[PET-OMat-S (machine-learned potential)] Cu4Ni2Sn3Sb3 (copper nickel tin antimonide) (space group No. 155): lowest optical phonon frequency at Γ (imaginary shown as negative) = 63.23 cm^-1
[HSE06] NiAl4Si (nickel aluminum silicide) (space group No. 123), constrained to the PtAl4Si lattice: computed band gap Eg = 0.00 eV
[GFN1-xTB (tight binding)] hexagonal-diamond germanium (space group No. 194): lowest optical phonon frequency at Γ (imaginary shown as negative) = 48.97 cm^-1
[r2SCAN+D3(BJ)] Mo3S3Se2Te (space group No. 156) (remark: without LO-TO splitting): ω_max(Γ) = 454 cm^-1
[PBEsol] ScZrTi2As2 (scandium zirconium titanium arsenide) (space group No. 107), constrained to the ScZrTi2Sb2 lattice: lowest optical phonon frequency at Γ (imaginary shown as negative) = 110.1 cm^-1
[r2SCAN] Ca-Mg-Ag compound CaMg2Ag3 (space group No. 123): cell volume per atom = 20.3 Å³/atom
[PBEsol+SOC] Ni-Pd-Ag compound NiPdAg4 (space group No. 47), constrained to the PtPdAg4 lattice: near-Fermi-level density of states (DOS, window half-width ≈ 0.2 eV) = 0.556 states/eV per atom
[N12] Bi3InS6 (bismuth indium sulfide) (space group No. 160), under biaxial strain of +1.5% in the (0001) plane: computed band gap Eg = 0.94 eV
[HSE06] Hf-Cu-Ni compound Hf2CuNi (space group No. 38): computed band gap Eg = 0.00 eV
[HSE06] TiIrAl4 (space group Cmmm): cell volume per atom = 18.2 Å³/atom
[LDA] Zn3Se2Te (space group No. 44) (remark: doubtful): static k value = 10.7
[MS1] Hg4Se3Te (space group No. 166) (remark: doubtful): near-Fermi-level density of states (DOS, window half-width ≈ 0.2 eV) = 0.458 states/eV per atom